crystal & system & method & remark & result \\
\hline
tetragonal (P42/nmc) Hf0.5Zr0.5O2 with Mg on 9.38% of the cation sites and compensating vacancies on 4.69% of the O sites & stress-free, one quasi-random Zr15Hf14Mg3O61 cell & GGA-PBEsol & not checked against measurements & ⟨ε∞⟩ 5.15 \\
surface reaction CHNC_ads → HCN_ads + C_ads over Mo(111) & - & r2SCAN+rVV10//rev-vdW-DF2 & not checked against measurements & ΔrE for separately adsorbed species -0.72 eV \\
pair of neutral H and Hg atoms in vacuum & lowest-energy state found, classical scattering from the repulsive branch, H incident on Hg at rest, as a function of laboratory energy & scalar-relativistic r2SCAN & not checked against measurements & nuclear contribution to the stopping cross section at 101 eV 1.23 eV Å²; nuclear contribution to the stopping cross section at 302 eV 1.84 eV Å²; nuclear contribution to the stopping cross section at 1005 eV 2.39 eV Å²; nuclear contribution to the stopping cross section at 3015 eV 2.63 eV Å² \\
reaction Hf(N(CH3)2)2* → Hf(CH3NCH2)(N(CH3)2)* + H* on Si-terminated HfSi(210) (axes b < c < a) & - & RPBE//rev-vdW-DF2 & the barrier may be too low, as DFT didn't follow the whole path & transition-state energy relative to the adsorbed reactant 0.75 eV \\